Q: What does ωB97M-V/C-PCM//B3LYP-D4 give for the aqueous cleavage of the Si-O bond of Si(OH)3-OAs(OH)2 (a cluster model of arsenic-doped oxide) by HF with HCl (microsolvated by 3 additional H2O, c(preassociated etchant) = 1 mol/L, associative path) (remark: this method missed its lab check)?
A: The Gibbs free energy change from the separated reactants to the product complex at 25 °C is -7.2 kJ/mol.

Q: What does DLPNO-CCSD(T)/CBS//B3LYP-D4 plus ωB97M-V/SMD solvation give for silicon–silicon bond cleavage of SiH₃–SiH₃ by water in aqueous solution, modelling silicon (pure water, 6 explicit water molecules added, via the associative pathway) (remark: this method missed its lab check)?
A: The Gibbs free energy change from the separated reactants to the product complex at 25 °C is -48.5 kJ/mol.